YNiAl2 in Cmcm, orthorhombic, (130) surface plane, NSP calculation / r²SCAN / surface energy per unit area: 1.58 J m⁻²